CH3CH(CH2)CH3(a) → CH3CH(CH)CH3(a) + H(a) on NiAl(110)-Al/Ni was studied in optB88-vdW//rev-vdW-DF2 (remark: not checked against measurements), where its reaction energy E_rxn, non-interacting separate adsorbates equals 0.38 eV.
the reaction Mo(N(CH3)2)* + H* → Mo* + HN(CH3)2* on Mo(321) was studied in rev-vdW-DF2 (remark: this method puts whole depositions too far uphill), where its reaction energy E_rxn, non-interacting separate adsorbates equals 0.84 eV.
The reaction O-H* + Ru(EtCp)2 → O-Ru(EtCp)* + EtCpH (Ru(EtCp)2 = bis(ethylcyclopentadienyl)ruthenium) at a full inhibitor layer of (dimethylamino)trimethylsilane (bound by SiMe3(NMe2) + H* → SiC3H9* + C2H7N; 2.5 per nm²), less one molecule per cell, on disordered RuO2 layer on Ru(0001), with 3.8 OH per nm² (a model of ruthenium's native oxide) (1.57 nm² cell) was studied in optB88-vdW//r2SCAN+rVV10 (remark: not checked against measurements; its electronic state is in doubt; one patch of a glass that a learned potential made), where its reaction energy with the products still adsorbed, referenced to the separated reactants equals 0.56 eV.
Within optB88-vdW//rev-vdW-DF2, the surface reaction SiH3SiH2SiH2_ads → SiH3SiH2_ads + SiH2_ads on Mo3Si(110), Si termination (remark: not checked against measurements; an adsorbate has partly split) is found to have a reaction energy E_rxn, non-interacting separate adsorbates of -0.83 eV.
Within RPBE//rev-vdW-DF2, the surface reaction CCCC_ads → CCC_ads + C_ads at the Si-terminated (10-12) surface of TaSi2 (remark: not checked against measurements; the surface itself rearranges) is found to have a reaction energy E_rxn, non-interacting separate adsorbates of 0.60 eV.
Within RPBE//rev-vdW-DF2, *NHNH → *NHN + *H over Ru(0001) (remark: not checked against measurements) is found to have a reaction energy E_rxn, non-interacting separate adsorbates of -0.17 eV.
Within r2SCAN+rVV10, the reaction Mo(C6H6)* + H2 → MoH(C6H6)* + H* (with that H on an atom that held the fragment, with further changes of bonds) on amorphous Si3N4 with 4.3 NH2 and 4.3 NH per nm², carrying the product of Mo(C6H6)2 → Mo(C6H6)* + C6H6 (1.16 nm² cell) (remark: not checked against measurements; its edge-sharing tetrahedra may be unusually reactive; one patch of a glass that a learned potential made; other bonds change too; the precursor's own reaction is doubtful; the slab has a lower form) is found to have a reaction energy with the products still adsorbed, referenced to the separated reactants of -0.07 eV.
The reaction OH* + BuSH → SBu* + H2O (BuSH = butanethiol) on SiOCH, modeled as methylated amorphous SiO2 with 2.8 Si-CH3 and 1.4 OH per nm² (1.45 nm² cell) was studied in ωB97M-V//r2SCAN+rVV10 (remark: not checked against measurements; one patch of a glass that a learned potential made; the slab may have a lower form), where its reaction energy with the products still adsorbed, referenced to the separated reactants equals -0.04 eV, its reaction energy from the separated reactants to the separated products equals 0.24 eV and its product desorption energy equals 0.28 eV.